Calculations on an O atom (bonded to 2 In and 1 Ga at 1.85 to 2.09 Å) in amorphous In-Ga oxide (In:Ga = 3:1) (defect-free, quenched sample 7) with r²SCAN (remark: such values missed their lab check; a learned potential made the glass) yield a ¹⁷O C_Q of -3.77 MHz and a quadrupole asymmetry parameter η of 0.84.